[transition-state theory with Eckart tunneling on r2SCAN-D4//ωB97X-D3(BJ)] homogeneous gas-phase silylation step SiH2I2 + SiH2Cl2 → SiH2ISiHCl2 + HI (remark: not checked against measurements): log10 of the rate constant in cm³ molecule⁻¹ s⁻¹ (100 °C, high-pressure limit) = -40.9, log10 of the rate constant in cm³ molecule⁻¹ s⁻¹ (200 °C, high-pressure limit) = -35.3, log10 of the rate constant in cm³ molecule⁻¹ s⁻¹ (300 °C, high-pressure limit) = -31.6, log10 of the rate constant in cm³ molecule⁻¹ s⁻¹ (400 °C, high-pressure limit) = -29.0
[HSE06] cubic ordered Ga0.875Al0.125As (space group F-43m), substitutional C impurity at the Al site, alloy with ordered site occupancies (remark: this method missed its lab check): highest stable charge = 1 e, lowest stable charge = -1 e
[HSE06 on r2SCAN geometries] a-In-Zn-O (cation ratio In:Zn = 2:1), In atom (bonded to 6 O at 2.08 to 2.37 Å), melt-quench model no. 7, without defects (remark: such values missed their lab check, which had only other elements; a learned potential made the glass): quadrupole coupling C_Q of ¹¹⁵In = -271 MHz
[r2SCAN+rVV10] amorphous SiO2 surface with 4.1 OH groups per square nanometer, reaction (O)2Zr(C5H5)(NMe2)* + H2O → (O)2Zr(C5H5)(OH)* + HNMe2 (co-reactant's ligand exchange; following O-H* + ZrCp(NMe2)3 → O-Zr(C5H5)(NMe2)2* + HNMe2 and then O-H* + O-Zr(C5H5)(NMe2)2* → (O)2Zr(C5H5)(NMe2)* + HNMe2; the grafted Zr is bonded to two O of the surface), simulation box cross-sectional area: 1.45 nm2 (remark: one patch of a glass that a learned potential made; the reference surface relaxed to a lower form): Hirshfeld charge of the reacting N atom (at the transition state) = -0.21 e, Hirshfeld charge of the reacting O atom (at the transition state) = -0.30 e, Hirshfeld charge of the reacting H atom (at the transition state) = 0.08 e, highest occupied level of the slab (after the step, with any gaseous product gone, relative to vacuum) = -6.37 eV, lowest unoccupied level of the slab (after the step, with any gaseous product gone, relative to vacuum) = -1.40 eV
[r2SCAN] zinc-blende AlAs (space group F-43m), Si on Al's site next to Te on As's site, charge 0, C3v symmetry: mean distance from Si to 3 As neighbours (for the defect's Si, 64-site cell, one k-point) = 2.408 Å, net spin moment = 0 μB
[rev-vdW-DF2] reaction 4 Ni2Al3(s) + [Al(N(CH3)2)3]2(g) → 8 NiAl(s) + 6 AlN(s) + 3 C(s) + 9 CH4(g) (remark: this method missed its lab check, putting depositions too far uphill): electronic reaction energy = -16.70 eV, reaction free energy with each gas at 1 bar (200 °C) = -22.25 eV, reaction free energy with each gas at 1 bar (300 °C) = -23.23 eV, reaction free energy with each gas at 1 bar (400 °C) = -24.19 eV
[HSE06 ΔSCF on r2SCAN+rVV10 geometries] bare Cu2O(111), Si atom (in C3H9Si; bonded to 3 C, and to O of the surface) of reacted SiMe3Cl (split into C3H9Si (on Cu and O) and Cl (on Cu)), coverage 0.81 per nm² (remark: not checked against measurements; another termination may be more stable; the surface is metastable, as it has a lower form; includes a rearrangement of the slab; other products may be lower): core-level Si 2p3/2 binding-energy shift (relative to Si bonded to 3 C and Cl in gaseous SiMe3Cl) = -0.61 eV
[LDA on r2SCAN+rVV10 geometries] polar orthorhombic Hf0.5Zr0.5O2(111) thin film (space group Pca2_1) with platinum (111) top and bottom electrodes shorted together, monodomain ordered-alloy ferroelectric 8 cation layers thick, fcc Pt constrained to its in-plane lattice, abrupt interfaces, polarization with respect to Fm-3m fluorite (remark: the same calculation in HSE06 missed its lab check; an electrode reconstructed): electron barrier (interface that the polarization points away from) = 2.06 eV, electron barrier (interface that the polarization points toward) = 2.04 eV, hole barrier (interface that the polarization points away from) = 1.91 eV, hole barrier (interface that the polarization points toward) = 1.93 eV
[r2SCAN on HSE06 geometries] monoclinic zirconia (space group P21/c), complex of a substitutional C impurity at the O site and a substitutional La impurity at the Zr site, charge 0, spin 1/2, on the O site with 4 Zr at a mean 2.21 Å, about C1 symmetry, nucleus: O with 3 Zr at 2.03 to 2.16 Å, 4.55 Å from the atom with the most spin: quadrupole coupling eQVzz/h of ¹⁷O = -0.77 MHz, net spin on the atom (in its Voronoi cell) = 0.016 electrons
[vdW-DF2] acetylacetone (enol) adsorbed on bare Ru(10-10), coverage 1.09 per nm², intact: shortest bond from adsorbate O to surface Ru = 2.12 Å
[r2SCAN] cubic ruthenium monosilicide (RuSi) (space group Pm-3m), vacancy-assisted Cr migration, on the Si sublattice, in a pair with one Si vacancy (remark: this method missed its lab check): activation energy of diffusion at a fixed vacancy concentration = 4.01 eV
[r2SCAN+rVV10//rev-vdW-DF2] MoO2Cl2* dissociation into MoO2Cl* and Cl* on Si-terminated Mo3Si(110) with 11.8 preadsorbed O atoms per nm², slab area 1.35 × 10⁻¹⁴ cm² per cell (remark: the same calculation in rev-vdW-DF2 missed its lab check on clean surfaces' barriers; the layer has a lower arrangement that the search missed; the surface itself rearranges; the layer rearranges into a higher form than its reference, and a lower one may exist; any barrier to entering the layer is left out): energy of the transition state relative to the gas-phase reactant = -1.36 eV
[rev-vdW-DF2] the reaction Rh(C2H4)2(acac)* → Rh(CH3C(O)CHC(CH2)O)(C2H4)2* + H* on Rh(111) precovered with 1.3 acac per nm², 1.57 nm² cell, acac: acetylacetonate (remark: this method missed its lab check on clean surfaces' barriers): activation barrier from the adsorbed reactant = 0.55 eV, energy of the transition state less that on the clean surface, both relative to the gas = 0.26 eV
[r2SCAN] a-In-Ga-O (cation ratio In:Ga = 3:1), O atom (bonded to 3 In; 3.43 Å from the defect) at interstitial H (charge +1; as a hydroxyl; nearest metals In at 2.7 Å, In at 2.7 Å, In at 2.8 Å, In at 2.9 Å and In at 3.0 Å) (remark: not checked against measurements; a learned potential made the glass; includes a lasting rearrangement of the glass; without the cell's charged background, about 0.2 eV higher per unit of positive charge; with the core hole its sign may differ): initial-state O 1s binding-energy shift (relative to its element's mean in the defect-free film) = -0.09 eV, initial-state O 1s binding-energy shift (relative to the same atom without the defect) = 0.02 eV
[PBEsol ΔSCF on r2SCAN+rVV10 geometries] clean W(110), Zr atom (bonded to 3 N, H and 2 C, and to W of the surface) of intact adsorbed ZrCp(NMe2)3, adsorbed at an areal density of 0.88/nm² (remark: its lab check passed, but had no case like this; partly dissociated, with a bond stretched by over 18%; its calibration, in a metal, may not carry over; less sure for a transition metal in a compound): core-level Zr 3d5/2 binding energy (from the Fermi level, calibrated to one measured line) = 179.84 eV
[RPBE on rescaled r2SCAN geometries (VASP)] cubic aluminum (Al) (space group Fm-3m), S replacing Al at the coherent twin interface with (111) twin plane (remark: not checked against measurements; a lower structure may be missing): segregation energy (on the site nearest the fault plane, negative if bound) = -0.197 eV
[r2SCAN molecular dynamics] C(0001) (graphite), one impact of a neutral 80 eV Ar atom, perpendicular incidence, nominal impact point 0.1 Å from the midpoint of the top layer's widest interatomic gap, incidence axis 1.32 and 1.36 Å from C atoms in that layer, T_s = 0 K, depth zero at the host's topmost atom and increasing into the bulk (remark: one trajectory, not a mean): gain in potential energy (at 0.7 fs) = -0.02 eV, gain in potential energy (at 4 fs) = 0.46 eV, gain in potential energy (at 7.3 fs) = 3.88 eV, gain in potential energy (at 10.8 fs) = 16.92 eV, gain in potential energy (at 13.1 fs) = 28.44 eV, gain in potential energy (at 14.9 fs) = 34.36 eV
[rev-vdW-DF2] transition state for diffusion of F into the Al-terminated θ-CuAl2(001) surface, 1.4 F atoms per nm², between the lowest-energy site up to 2.15 Å below the surface and the lowest-energy site 2.15–5 Å below it: vibrational frequency of F in the fixed host (lower of two modes across the path) = 216 cm⁻¹, vibrational frequency of F in the fixed host (higher of two modes across the path) = 348 cm⁻¹
[PBEsol on HSE06 geometries] ordered Hf0.5Zr0.5O2 (space group Pc), complex of a substitutional C impurity at the O site and a substitutional Si impurity at the Hf site, polar orthorhombic phase, Hf and Zr in alternate (001) planes, charge +1, spin 1/2, on the O site with 2 Hf and 1 Zr at a mean 2.11 Å, about C1 symmetry, nucleus: Zr with 7 O at 2.09 to 2.26 Å, 3.12 Å from the atom with the most spin (remark: the isotropic part lacks core polarization): axial ⁹¹Zr hyperfine coupling b (A∥ = a + 2b) = -2.08 MHz
[PW6B95-D3(BJ)//ωB97X-D3(BJ)] gas-phase reaction Rh(C5H4CH3)(C6H8) + N2H4 → Rh(NH2NH)(C6H8) + C5H5CH3, MeCpH: 1-methylcyclopentadiene, chd: 1,3-cyclohexadiene (remark: the same calculation in ωB97M-V missed its lab check on activation energies): activation enthalpy at 298 K (from separated reactants, singlet path) = 152.7 kJ/mol
[RPBE on r2SCAN+rVV10 geometries] orthorhombic (Pca2_1) Hf0.5Zr0.5O2(001) ferroelectric capacitor with Mo(110) electrodes at zero bias, 8 cation planes thick, ordered alloy, bcc Mo strained to fit the film, single domain, polarization counted from cubic fluorite, with Ge in place of all the outermost cations at its top interface, at the top electrode (remark: the same calculation in r2SCAN+rVV10 missed its lab check; an interface reacted; includes any change in the interface's bonding): change in the electron barrier on polarization switching (pointing away from the electrode minus toward it) = 1.53 eV
[B2GP-PLYP-D3(BJ)//ωB97X-D3(BJ)] gas-phase dissociative electron attachment e⁻ + VH(NHMe)3 → VH(NHMe)2⁻ + NHMe (remark: not checked against measurements): thermochemical threshold energy at 0 K = 2.77 eV
[HSE06] ZB indium phosphide, substitutional Au impurity at the In site, charge +1, spin 3/2, about Td symmetry, nucleus: Au with 4 P at 2.45 to 2.46 Å, part of the defect and with the most spin (remark: transition-metal guests' couplings missed their lab check; the ground state is unsure; the orbital term is left out, and may be large): principal ¹⁹⁷Au hyperfine value (smallest in size) = -62.8 MHz, principal ¹⁹⁷Au hyperfine value (middle in size) = -62.8 MHz, principal ¹⁹⁷Au hyperfine value (largest in size) = -62.8 MHz, core-polarization part of the isotropic ¹⁹⁷Au hyperfine coupling = -16.9 MHz
[r2SCAN] non-crystalline In–Ga–Zn oxide with [In]:[Ga]:[Zn] = 4:1:1, In atom (bonded to 6 O; 3.22 Å from the defect) at interstitial H (charge +1; as a hydroxyl; nearest metals In at 2.4 Å, In at 2.6 Å, In at 2.7 Å, Ga at 2.8 Å and Ga at 2.8 Å) (remark: not checked against measurements; a learned potential made the glass; includes a lasting rearrangement of the glass; without the cell's charged background, about 0.2 eV higher per unit of positive charge; with the core hole its sign may differ): initial-state In 1s binding-energy shift (relative to its element's mean in the defect-free film) = -0.18 eV, initial-state In 1s binding-energy shift (relative to the same atom without the defect) = 0.34 eV
[optB86b-vdW on r2SCAN geometries] trigonal Ni2Al3 (space group P-3m1), vacancy-assisted Ir migration, substitutional on the Al site, paired with an Al vacancy, chemical potentials limited by the elemental phases or spontaneous vacancy formation, competing compounds neglected (remark: the same calculation in r2SCAN missed its lab check; diffusion in real samples may be far faster): activation energy of diffusion with equilibrium vacancies (Ni-rich) = 2.90 eV, activation energy of diffusion with equilibrium vacancies (Al-rich) = 3.93 eV
[r2SCAN+rVV10] freestanding (110)-oriented rutile TiO2 (P42/mnm) film 6 cation layers thick, 2×1 cell, bare, 2 Dy_Ti + 1 V_O per 38 Å² cell, dopants in the second cation layer (remark: not checked against measurements): solution energy (taking up bixbyite Dy2O3 and giving off rutile TiO2) = 0.647 eV per Dy, change on doping in the vacuum-level step (face near the dopants minus far face) = 0.26 eV
[HSE06-D3(BJ) on r2SCAN+rVV10 geometries] bilayer of ZrSSe (S-Zr-Se from the bottom) on ZrSSe (Se-Zr-S from the bottom) sliding from AcB CaB to AcB AbC stacking, stacking order: bottom → top, anions: uppercase (remark: not checked against measurements): change in the electrostatic potential step (vacuum above minus below) = -0.9 mV, switchable 2D polarization (half the magnitude of the change in the vertical dipole per area) = 0.004 pC/m
[HSE06 on r2SCAN geometries] amorphous In-Ga-Zn oxide (In:Ga:Zn = 1:2:1), Ga atom (bonded to 4 O at 1.82 to 1.89 Å), defect-free, quenched sample 5 (remark: such values missed their lab check; a learned potential made the glass): quadrupole coupling C_Q of ⁷¹Ga = 20.5 MHz
[HISS] a regular Si-Si bond with added F near the interface of SiO2 on Si(001) (model 2), 1.9 Å into the Si from interface 1 (remark: one site in one model; a metastable level in HSE06; the passivant doesn't stay bonded at the defect; the defect moves or rebonds away from this site; its rebonding leaves an atom further out short of a bond; the same calculation in HSE06 missed its lab check): transition level above valence band of Si (0/-1) = 1.21 eV
[DD-PBE0 on HSE06 geometries] ZB gallium arsenide, complex of antisite Ga on the As sublattice and a substitutional Si impurity at the As site, charge +1, spin 1, about Cs symmetry, nucleus: As with 4 Ga at 2.45 to 2.48 Å, 3.88 Å from the atom with the most spin, mean of 2 alike (remark: the ground state is unsure): quadrupole coupling eQVzz/h of ⁷⁵As = 25.6 MHz, net spin on the atom (in its Voronoi cell) = 0.038 electrons
[r2SCAN] amorphous In-Zn oxide (In:Zn = 1:3), In atom (with a share of the trapped electrons; neighbours O at 2.12, 2.18, 2.28 and 2.30 Å; nearest metal Zn at 2.86 Å; 1.71 Å from the defect) at an O vacancy with one H 2.4 Å away (charge -1; as H on metal; the missing O was bonded to 1 In and 3 Zn; the metals nearest to the vacant site are In at 1.7 Å, Zn at 1.8 Å, Zn at 2.0 Å, Zn at 2.3 Å and In at 3.3 Å) (remark: a learned potential made the glass; it may ionize in a larger cell; metals trap two of the electrons, and in HSE06 such forms are almost never as stable as charge +1): gain of s electrons in the atom's sphere (relative to the same atom without the defect) = 0.14
[r2SCAN+rVV10] bare TiN(100), Cl atom (bonded to Ti of the surface) of reacted PCl3 (split into Cl2P (on Ti) and Cl (on Ti)), coverage 0.86 per nm² (remark: other products may be lower): bond length Cl-Ti (to the surface) = 2.35 Å, height above the adsorbate-free surface's top heavy atom = 2.4 Å